DFT results

* Zr-Au compound ZrAu2, (110) film, thickness ≈ 10 Å, Pd substituted for the outermost Au: WC E_vac − EF 4.19 eV